Computed values

crystal  symmetry  system  functional  calculated band gap [eV]  measured
ordered ZnS0.5Se0.5  P3m1  -  PBEsol+D3(BJ)  1.27  -
3R-MoS2  R3m  -  r2SCANh  1.36  -
Ga2Al3N2As3  Cm  -  BLYP  0.00  -
ordered In0.5Ga0.5As  P-4m2  with the lattice vectors of InGaP2  PBE  0.34  In0.5Ga0.5As (alloy, F-43m): band gap 0.72 eV (polycrystal, 300 K, direct, n = 5e16 to 2.5e18 cm-3, photoconductivity)
cesium lithium lead chloride (CsLiPb2Cl6)  P4/mmm  -  HSE06@PBE  2.24  -
tetragonal PbTiO3  -  ε_[110] = +1.5%, uniaxial  r2SCANh  2.74  -
RuFeS4  P2/m  +1% biaxial strain in the (010) plane  HSE06  1.83  -
t-ZrO2  -  ε_[100] = +0.8%, uniaxial  HSE06@PBE  6.06  unstrained ZrO2 (tetragonal, P42/nmc): band gap 5.8 eV